SnGa₂Mn₂, film with its surfaces parallel to the (0001) planes, approximately 15 Å thick, indexed in the unit cell of the ordered structure by rev-vdW-DF2 → work function 4.71 eV
InSbCl₆ (space group P312), neutral Heᵢ defect, 24-atom cell, chemical potentials of the pure elements by r2SCAN+D3(BJ) → formation energy 0.22 eV
(101̄0) Cu₅Au surface (space group P6̄2m), t_film = 15.6 Å by r2SCAN meta-GGA → surface energy 1.60 J/m2
LaRu (space group P63/mmc), (11-20) surface, 4.9 Å film by r2SCAN meta-GGA → density of states within about 0.2 eV of the Fermi level 0.725 states/eV per atom
Al₄CdAs₄Se (space group R3m) by r2SCAN-L → hole mass (harmonic mean over directions) 0.310 m_e
RbSr2TaO5 (space group Immm), (100) surface, 8.0 Å film by MS-PBEl (remark: doubtful: it includes the strain energy of another functional's geometry) → surface energy 0.65 J/m2
Al₄Ag₅Ni₃Ti₄ (space group P4̄3m) by HSE06 hybrid DFT → theoretical band gap 0.00 eV
In₂AuBaGe (space group I4mm), Mg_In defect, on 1 of 10 sublattice sites by DFT (PBEsol) (remark: doubtful) → substitution energy -0.17 eV
(110) Sn₄NiLa₂ surface (space group Amm2), t_film = 8.0 Å by HSE12s → density of states within about 0.2 eV of the Fermi level 0.524 states/eV per atom
Pt₃Fe₂VTi₆N₃ (space group C2/m) by r2SCAN meta-GGA (remark: doubtful: the average over energy may be far from the value at the Fermi level itself, and can even change the other way) → density of states within about 0.4 eV of the Fermi level 0.620 states/eV per atom
Sc₅SbTe₄ (space group I4/m), Se_Te defect, on 1 of 12 sublattice sites by r2SCAN+SOC → density of states within about 0.4 eV of the Fermi level 0.669 states/eV per atom
ScSe₂, film with its surfaces parallel to the (001) planes, thickness: approx. 10 Å by TASK → ionization potential 5.47 eV
(001) CuHf₂Si₄ surface (space group Cmcm), t_film = 5.5 Å by PET-OMAD-S (machine-learned potential) → surface energy 1.98 J/m2
(112̄0) ordered Cd₀.₂₅Zn₀.₇₅Te surface (space group R3m), t_film = 10.9 Å by r2SCAN meta-GGA → electron affinity 3.42 eV
Ca3Co4Ga2 (space group C2/m) by r2SCAN meta-GGA → volume 18.9 Å³/atom
Bi₂CuTi₄ (space group I4/mcm) by HISS → density of states within about 0.4 eV of the Fermi level 0.752 states/eV per atom